First-principles data

Crystal, Method, Remark, ΔE of reaction with adsorbates at infinite separation [eV]
"HfF4* + SiH3* → HfF3* + SiH3F* on the Si-terminated HfSi(210) surface, Miller indices referred to axes b < c < a", optB88-vdW//rev-vdW-DF2, this method puts whole depositions too far uphill, 0.71